Simulation summary

According to GGA-PBEsol, randomly placed Si atoms on Rh sites in orthorhombic rhodium silicide (RhSi) in Pnma (6.0 per 100 lattice sites, or 12% of the Rh sites) (remark: a cell changed shape, which a film might not allow) has a typical Rh–Rh nearest-neighbor distance of 2.82 Å, a typical separation of Rh from its nearest Si neighbour of 2.36 Å and a typical Si–Si nearest-neighbor distance of 2.60 Å.